{"formula": "bare anatase TiO₂(101)", "case": "reaction Ti* + CH3OH(g) → Ti(OCH3)* + H* (on O) at a top Ti atom (originally bonded to 5 O), 1.55 nm² cell", "xc": "r2SCAN+rVV10", "remark": "not checked against measurements", "reaction energy of ligand uptake [eV]": -0.97}
{"formula": "Ru(CH2CHCHCH2)(PhEt) adsorbed on Ru(0001) precovered with 7.5 NH per nm²", "case": "1.59 nm² cell, PhEt: ethylbenzene", "xc": "rev-vdW-DF2", "remark": "this method missed its lab check on clean surfaces", "Ead (negative = bound) [eV]": -1.09, "change in adsorption energy relative to the clean surface (positive = weaker binding) [eV]": 2.29}
{"formula": "amorphous In-Ga oxide (In:Ga = 2:1)", "case": "48 In atoms, defect-free, quenched sample 1", "xc": "r2SCAN", "remark": "such values missed their lab check, which had only other elements; a learned potential made the glass", "mean absolute ¹¹⁵In NQCC (C_Q) over all In nuclei [MHz]": 196, "mean absolute ¹¹⁵In quadrupolar coupling constant C_Q over the 18 sites coordinated by 5 O atoms [MHz]": 209, "mean absolute ¹¹⁵In quadrupolar coupling constant C_Q over the 27 sites coordinated by 6 O atoms [MHz]": 187}
{"formula": "amorphous Al2O3 with 7.2 OH per nm²", "case": "reaction O-H* + MoO2Br2 → O-MoO2Br* + HBr at a full inhibitor layer of bis(dimethylamino)dimethylsilane (bound by SiMe2(NMe2)2 + H* → SiC4H12N* + C2H7N; 1.8 per nm²), 1.11 nm² cell", "xc": "r2SCAN+rVV10", "remark": "not checked against measurements; one patch of a glass that a learned potential made; the slab has a lower form", "reaction energy between isolated reactants and isolated products [eV]": -0.16}
{"formula": "BH₃ adsorbed on a (111) rhodium surface already carrying 1.3 acetylacetonate groups per square nanometer", "case": "1.57 nm² cell, acac: acetylacetonate", "xc": "rev-vdW-DF2", "total net Bader charge summed over the adsorbate atoms [e]": -0.09, "adsorption-induced work function change [eV]": -0.05, "highest adsorbate normal-mode frequency (harmonic approximation) [cm-1]": 1912}
{"formula": "interstitial Co atom in amorphous hydrogenated silicon nitride, a-SiN:H, containing 20 at.% H", "case": "charge +1, Fermi level at mid-gap, mean over cells' lowest sites", "xc": "PBEsol on r2SCAN geometries", "remark": "not checked against measurements; the glass is a bond-switching model; the glass settled further in some cells", "solution energy relative to bulk Co [eV]": 2.17, "solution energy relative to a free Co atom [eV]": -3.65}
{"formula": "elementary step HCHO* + * → HCO* + H* on Cu(111)", "xc": "rev-vdW-DF2", "length of the breaking C-H bond in the transition state [Å]": 1.57, "TS imaginary mode frequency with a frozen slab (absolute value) [cm-1]": 913, "net QTAIM charge on the adsorbate in the transition state [e]": -0.43, "ΔZPE‡ (forward) [eV]": -0.17}
{"formula": "amorphous mixed oxide of indium, gallium and zinc in the atomic proportions 2:1:1", "case": "O atom (bonded to 1 In, 1 Ga and 1 Zn; 2.93 Å from the defect) at interstitial H (charge -1; as H on metal; nearest metals In at 1.9 Å, In at 1.9 Å, In at 2.9 Å, Zn at 3.3 Å and Ga at 3.4 Å)", "xc": "r2SCAN", "remark": "such values missed their lab check; a learned potential made the glass; usually not the lowest form at this charge", "¹⁷O quadrupole coupling C_Q (eQV_zz/h) [MHz]": 4.91, "asymmetry parameter η of the electric field gradient tensor": 0.31}
{"formula": "SiH₂ on Si-terminated hexagonal MoSi₂(101̄1)", "xc": "optB88-vdW//rev-vdW-DF2", "remark": "the same calculation in rev-vdW-DF2 missed its lab check; some starts fell apart, so it may be short-lived", "formation energy relative to SiH₄(g) and H₂(g) [eV]": -0.61}
{"formula": "reaction PhMe* + O* → cyclo[C(CH2)CHCHCHCHCH]* + OH* on Mo(110)", "xc": "harmonic transition-state theory on optB88-vdW//rev-vdW-DF2", "remark": "the same calculation in rev-vdW-DF2 missed its lab check on barriers", "log10 of the forward rate constant in s⁻¹ at 200 °C, per site at unit coverages": 0.3, "log10 of the forward rate constant in s⁻¹ at 300 °C, per site at unit coverages": 2.4, "log10 of the forward rate constant in s⁻¹ at 400 °C, per site at unit coverages": 3.9, "300 °C reverse rate constant per site at unit coverages, log10(k/s⁻¹)": 6.4}
{"formula": "gas-phase reaction GaCl2(NHiPr) → GaHCl2 + HN=CMe2", "xc": "transition-state theory on ωB97M-V//PBE0-D3(BJ)", "remark": "not checked against measurements", "log10 k∞ (s⁻¹) at 200 °C": -3.5, "log10 k∞ (s⁻¹) at 300 °C": -0.6, "log10 k∞ (s⁻¹) at 400 °C": 1.5}
{"formula": "reaction Co(CH3C(CH2)CH3)Cl* → CoCl* + CH3C(CH2)CH3* on Al/Co-terminated CoAl(110)", "xc": "harmonic transition-state theory on optB88-vdW//rev-vdW-DF2", "remark": "the same calculation in rev-vdW-DF2 missed its lab check on barriers; the saddle has no imaginary mode on a rigid slab; the program warned about an electronic state", "200 °C forward rate constant, log10(k/s⁻¹)": 4.6, "300 °C forward rate constant, log10(k/s⁻¹)": 5.9, "400 °C forward rate constant, log10(k/s⁻¹)": 6.8}
{"formula": "a-InGaZnO₄ at a low density of 5.24 g/cm³", "case": "Ga atom (with a share of the trapped electrons; neighbours O at 1.84, 1.86 and 2.02 Å; nearest metal In at 2.64 Å; 1.48 Å from the defect) at an O vacancy (charge 0; the missing O was bonded to 1 In, 1 Ga and 2 Zn; nearest metals Ga at 1.5 Å, In at 1.9 Å, Zn at 2.4 Å, Zn at 2.5 Å and Zn at 3.6 Å)", "xc": "HSE06 on r2SCAN geometries", "remark": "such values missed their lab check; a learned potential made the glass", "⁷¹Ga quadrupole coupling C_Q (eQV_zz/h) [MHz]": 24.9, "asymmetry parameter η of the electric field gradient tensor": 0.45}
{"formula": "gas-phase dissociative ionization e⁻ + Mo(PhEt)(CO) → Mo(CO)⁺ + PhEt + 2 e⁻", "case": "PhEt: ethylbenzene", "xc": "ωB97M-V//ωB97X-D3(BJ)", "remark": "not checked against measurements", "0 K thermochemical threshold energy [eV]": 8.93}
{"formula": "amorphous mixed oxide of indium, gallium and zinc in the atomic proportions 5:1:6", "case": "Zn atom (bonded to 4 O; 3.18 Å from the defect) at interstitial H (charge -1; as H on metal; nearest metals Zn at 1.7 Å, Zn at 1.8 Å, Zn at 2.7 Å, Zn at 3.1 Å and Zn at 3.2 Å)", "xc": "LAK on r2SCAN geometries", "remark": "such values missed their lab check; a learned potential made the glass; usually not the lowest form at this charge", "⁶⁷Zn quadrupole coupling constant (C_Q) [MHz]": -21.4}
{"formula": "gas-phase reaction ZnClI → ZnI + Cl", "xc": "a collision-limit estimate on PBE0-D3(BJ)", "remark": "not checked against measurements", "log10 of an upper bound on the high-pressure rate constant in s⁻¹ at 200 °C": -28.9, "log10 of an upper bound on the high-pressure rate constant in s⁻¹ at 300 °C": -20.9, "log10 of an upper bound on the high-pressure rate constant in s⁻¹ at 400 °C": -15.3}
{"formula": "monoclinic HfO₂", "sg": "P2₁/c", "case": "bromine replacing oxygen (BrO), on the O site with 3 Hf neighbours at a mean 2.08 Å, net spin 0 μB at charge +1 and 1 μB at charge 0", "xc": "HSE06", "remark": "from an extrapolated curve; such values missed their lab check", "E_rel (q = 0, from the q = +1 geometry) [eV]": 0.68, "SHR in charge state 0, from the geometry of charge state +1": 17}
{"formula": "wurtzite GaN", "case": "sodium replacing gallium (NaGa), charge +1, spin 3/2, about C3v symmetry, nucleus: Ga with 4 N at 1.92 to 1.96 Å, 1.96 Å from the atom with the most spin, mean of 3 alike", "xc": "r2SCAN on HSE06 geometries", "remark": "the isotropic part lacks core polarization; in a test radical the isotropic part was over 25% off the all-electron value", "A_iso(⁶⁹Ga) [MHz]": -31.9, "axial hyperfine coupling constant b of ⁶⁹Ga (with A∥ = a + 2b) [MHz]": 0.80}
{"formula": "bare Au(111)", "case": "ordered monolayer of the thiol C18H38S (R-SH → RS* + ½ H2, R = octadecyl), 3.92 molecules per nm², 2 per cell", "xc": "BEEF-vdW on rev-vdW-DF2 geometries", "remark": "this kind of calculation missed its lab check; without the metal adatoms that real thiolates bind; such changes were mostly too negative; without the herringbone reconstruction", "work function shift ΔΦ on coating [eV]": -1.25}
{"formula": "gaseous In(vinyl)⁺", "case": "doublet, cation of: vinylindium", "xc": "ωB97X-D3(BJ)", "zero-point energy correction [eV]": 1.073, "lowest harmonic wavenumber ν̃_min [cm-1]": 179, "largest harmonic wavenumber [cm-1]": 3219}
{"formula": "gaseous SiF2(OH)", "case": "name: difluoro(hydroxo)silicon", "xc": "binary-encounter-Bethe (BEB) theory on Hartree-Fock orbitals with an ωB97M-V threshold", "remark": "not checked against measurements", "k_ion (Maxwellian electrons, kBT = 2 eV) [m³/s]": 8.1e-17, "k_ion (Maxwellian electrons, kBT = 3 eV) [m³/s]": 6.3e-16, "k_ion (Maxwellian electrons, kBT = 5 eV) [m³/s]": 4.4e-15, "k_ion (Maxwellian electrons, kBT = 10 eV) [m³/s]": 2.8e-14}
{"formula": "ferroelectric LiNbO₃", "sg": "R3c", "case": "tungsten replacing niobium (WNb)", "xc": "HSE06", "remark": "a less sure level; a charge may not be stable", "E_ZPL (hole capture, initial charge 0) [eV]": 4.33, "structural relaxation energy after a defect of charge 0 captures a hole [eV]": 1.03, "average vibrational quantum for hole capture by a center of charge 0 [meV]": 85, "lower limit of the Huang-Rhys parameter for hole capture at q = 0": 12.1, "ΔEb (classical, nonradiative hole capture, q = 0) [eV]": 2.67, "free-to-bound emission peak (radiative hole capture, initial q = 0) [eV]": 3.31}
{"formula": "RhAl intermetallic", "sg": "Pm3̄m", "case": "B bound to the Al vacancy, B next to 4 Rh and 1 Al", "xc": "r2SCAN", "lowest of the three local vibrational mode energies of B (host atoms fixed) [meV]": 33, "B LVM energy (middle of 3 modes, fixed host) [meV]": 48, "highest vibrational mode energy ħω of B (host atoms fixed) [meV]": 48}
{"formula": "clean (010) face of orthorhombic NiSi (Pnma, shortest axis b)", "case": "intact adsorbed NiCp2, coverage 0.89 per nm²", "xc": "r2SCAN on r2SCAN+rVV10 geometries", "remark": "the thin slab distorts; the surface is metastable, as it has a lower form; partly dissociated, with a bond stretched by over 18%", "work function of the adsorbate-covered surface [eV]": 4.25}
{"formula": "aqueous Si(OH)₃-Cl + H2O reaction (Si–Cl cleavage assisted by HF)", "case": "3 further explicit waters, etchant at 1 mol/L, an alternative to the lowest path found, associative path", "xc": "ωB97M-V/C-PCM//B3LYP-D4", "remark": "this method missed its lab check", "Δ‡G at 25 °C (greatest increase from the reactants or any preceding local minimum) [kJ/mol]": 57.9}
{"formula": "single cobalt adatom on the clean (100) surface of germanium with a p(2×2) buckled-dimer reconstruction", "case": "including any reaction with the surface", "xc": "rev-vdW-DF2", "remark": "the same calculation in r2SCAN+rVV10 missed its lab check; an atom lies within the surface; it reacts with the surface, and a lower structure may well be missing", "energy required to remove the adatom from the surface to vacuum as a free atom [eV]": 4.17}
{"formula": "Mo on W(110) in pseudomorphic registry", "xc": "RPBE", "remark": "the same calculation in r2SCAN+rVV10 missed its lab check on wetting", "energy per atom to add ML 1, referenced to strain-free bulk metal (negative if wetting) [eV]": -0.19, "layer 2 addition energy per atom, relative to the equilibrium bulk metal [eV]": -0.01, "layer 3 addition energy per atom, relative to the equilibrium bulk metal [eV]": -0.02, "Δγ for the first monolayer, bulk-metal reference [J m⁻²]": -0.41, "energy released per atom on forming the first monolayer from free gas-phase atoms (positive if exothermic) [eV]": 5.84, "energy cost per atom of placing the first monolayer in the second layer, with the substrate's top layer above it [eV]": 0.16}
{"formula": "HBr-covered MgO(100) (5.7 HBr/nm², initially bare)", "case": "1.41 nm² cell", "xc": "r2SCAN+rVV10", "remark": "a rebuilt layer, which a real surface needn't reach", "average Bader charge, before surface modification, on surface Mg atoms that receive 1 added Br [e]": 1.74, "⟨q_Bader⟩ after modification, surface Mg coordinated by 1 added Br [e]": 1.74, "pre-modification average Mg–O back-bond distance (bonds that remain unbroken) at surface Mg sites that bind 1 added Br [Å]": 2.095, "mean interatomic distance along intact Mg–O back bonds in the modified surface, for surface Mg binding 1 added Br [Å]": 2.110}
{"formula": "Hf", "sg": "P6₃/mmc", "case": "glide on (101̄1) with slip vector 1/3[1̄21̄0]", "xc": "r2SCAN", "magnitude of the slip displacement vector [Å]": 3.198}
{"formula": "hcp Co", "case": "vacancy-mediated ruthenium diffusion on the cobalt sublattice, path: the lowest for long-range travel", "xc": "PBEsol", "remark": "a rival form or path lies close; the same calculation in RPBE missed its lab check", "lowest principal value of the elastic dipole difference, saddle point minus orientation-averaged ground state (positive = expansive) [eV]": -2.1, "intermediate principal component of the activation elastic dipole, saddle point minus orientation-averaged ground state (positive if it expands the crystal) [eV]": 3.7, "highest principal value of the activation elastic dipole tensor (saddle point minus orientation-averaged ground state, positive for expansion) [eV]": 6.9}
{"formula": "wurtzite Al₀.₇₅Sc₀.₂₅N alloyed with Zn and Si at 8.33% and 8.33% of the cation sites, respectively", "case": "stress-free, one quasi-random Al28Sc12Si4Zn4N48 cell, uniform polarization reversal through the layered hexagonal structure", "xc": "LDA", "remark": "the same calculation in r2SCAN+rVV10 missed its lab check; real films switch at far lower fields", "ideal coercive field from the steepest point of the switching energy profile, forward [MV/cm]": 15.1, "homogeneous-switching coercive field from the path's steepest slope, backward [MV/cm]": 15.2}
{"formula": "LiCaSi2", "sg": "Pnma", "case": "r2SCAN structure, axes b < a < c", "xc": "r2SCAN", "mean Fermi velocity vF [×10⁵ m/s]": 4.59}